We ran HISS on P on Hf's site in monoclinic HfO2 (P21/c) (net spin 0 μB at charge +1 and 1 μB at charge 0, in a metastable form at charge +1) (remark: one charge is never the lowest (negative U); the carrier changes its orbital on the way; one vibration describes it poorly; from an extrapolated curve; such barriers missed their lab check, and real ones can be far lower) and found that its Marcus capture barrier (electron capture at charge +1) is 0.05 eV.